hydroxylated m-HfO2(-111) slab with 2.3 singly coordinated and 2.3 bridge-bonded OH groups per nm² of surface, surface Hf atom (bonded to 6 O, and to Cl of the adsorbate; 1.5 Å below the adsorbate-free surface's top heavy atom) beside intact adsorbed SiCl2, coverage 0.76 per nm² / HSE06 ΔSCF on r²SCAN+rVV10 geometries (remark: its lab check passed, but had no case like this; at best metastable, as a reacted form is lower; less sure, as electrons probably drifted into a level that the hole pulls down; less sure for a transition metal in a compound) / hafnium 4f7/2 core-electron binding energy shift (ΔCEBE) from the same level in the substrate 0.26 eV